Computed values

r²SCAN run on cubic spinel zinc indate finished: E_form = -1.8 eV/atom
r²SCAN run on orthorhombic Si2CO6 in C222, no. 21 (remark: doubtful: it includes the strain energy of another functional's geometry) finished: E_form = -2.3 eV/atom
GGA-PBE run on rhombohedral SrYTiB2O7 in R3, no. 146 (remark: doubtful: it includes the strain energy of another functional's geometry) finished: E_form = -2.8 eV/atom
GGA-PBE run on orthorhombic Zr2NbC3 in Immm, no. 71 finished: E_form = -0.8 eV/atom